Computed values

crystal  space group  system  theory  ¹⁴N HFC principal value Aii (lowest in magnitude) [MHz]  intermediate-magnitude principal value of the ¹⁴N hyperfine tensor [MHz]  ¹⁴N HFC tensor principal value of greatest magnitude [MHz]  core contribution to A_iso(¹⁴N) [MHz]
wurtzite AlN  P63mc  vacancy–Ge complex (V_Al–Ge_Al), charge +1, spin 3/2, about Cs symmetry, nucleus: N with 1 Ge at 1.81 Å and 2 Al at 1.85 Å, 3.41 Å from the atom with the most spin  HSE06  3.50  3.64  11.2  -2.60